wurtzite ZnO in #186, N_O–Cu_Zn, charge 0, spin 1, about C1 symmetry, nucleus: O with 3 Zn at 1.96 to 1.97 Å and 1 Cu at 2.02 Å, 2.02 Å from the atom with the most spin, mean of 2 alike | r2SCAN on HSE06 geometries (remark: in a test radical the isotropic part was over 25% off the all-electron value) | isotropic ¹⁷O hyperfine coupling a: -11.0 MHz | axial ¹⁷O hyperfine coupling b (A∥ = a + 2b): -5.56 MHz